{"formula": "amorphous MoO3 with 4.1 × 10¹⁴ OH/cm² (model of Mo native oxide)", "case": "reaction C6H11O* + H2O → C6H12O + OH* at a full inhibitor layer of 3-hexyne (bound by hexyne + H* → C6H11*; 2.7 per nm²), simulation cell cross-section 1.46 nm²", "xc": "r2SCAN+rVV10", "remark": "one patch of a glass that a learned potential made; the reference surface relaxed to a lower form", "length of the new O-Mo bond in the product [Å]": 1.85}